Calculated properties

[PBEsol (partly with r2SCAN force constants) + T-matrix and Boltzmann transport] zinc-blende AlP, interstitial Mg atom, [defect] = 1×10²⁰ cm⁻³, q = +2, ignoring scattering from mobile carriers (remark: the same calculation in r2SCAN missed its lab check on dopants that give free carriers; the defect's scattering is probably a little low): average phonon-defect scattering rate at 1 THz due to force-constant changes only = 0.054 ns⁻¹, average phonon-defect scattering rate at 1.5 THz due to force-constant changes only = 0.35 ns⁻¹, average phonon-defect scattering rate at 2 THz due to force-constant changes only = 1.5 ns⁻¹, average phonon-defect scattering rate at 3 THz due to force-constant changes only = 23 ns⁻¹, average phonon-defect scattering rate at 4 THz due to force-constant changes only = 90 ns⁻¹, average phonon-defect scattering rate at 6 THz due to force-constant changes only = 180 ns⁻¹
[r2SCAN meta-GGA] NbSi₂ [P6₂22, #180], Y diffusion by exchange with a vacancy, substituting for Nb, as a complex with a vacant Nb site (remark: this method missed its lab check; an upper bound): diffusion activation energy at constant vacancy concentration = 4.46 eV